Computed values

amorphous InGaZnO4 of low density (4.75 g/cm³), Zn atom (bonded to 4 O at 1.88 to 2.13 Å), defect-free, quenched sample 4
functional: r2SCAN meta-GGA
remark: such values missed their lab check; a learned potential made the glass; the sign means little, as η is near 1
C_Q(⁶⁷Zn): -26.1 MHz
asymmetry η_Q of the quadrupole coupling tensor: 0.97

a-In–Ga–Zn–O with cation ratio In:Ga:Zn = 1:1:4, Zn atom (bonded to 4 O at 1.94 to 2.11 Å), defect-free, melt-quenched sample 4
functional: HSE06 on r2SCAN geometries
remark: such values missed their lab check; a learned potential made the glass
C_Q(⁶⁷Zn): 20.1 MHz

amorphous Ga-Zn oxide (Ga:Zn = 1:1), Zn atom (bonded to 4 O; 3.75 Å from the defect) at an O vacancy holding one H (charge +1; as H on metal; the missing O was bonded to 2 Ga and 2 Zn; nearest metals Ga at 1.8 Å, Zn at 2.0 Å, Ga at 2.5 Å, Zn at 2.7 Å and Zn at 2.9 Å)
functional: LAK on r2SCAN geometries
remark: such values missed their lab check; a learned potential made the glass
C_Q(⁶⁷Zn): -21.1 MHz

amorphous indium zinc oxide with an atomic In:Zn ratio of 1:5, Zn atom (bonded to 5 O; 3.76 Å from the defect) at an O vacancy (charge +2; the missing O was bonded to 4 Zn; nearest metals Zn at 1.9 Å, Zn at 2.0 Å, Zn at 2.1 Å, Zn at 2.5 Å and Zn at 2.9 Å)
functional: LAK on r2SCAN geometries
remark: such values missed their lab check; a learned potential made the glass
C_Q(⁶⁷Zn): 13.5 MHz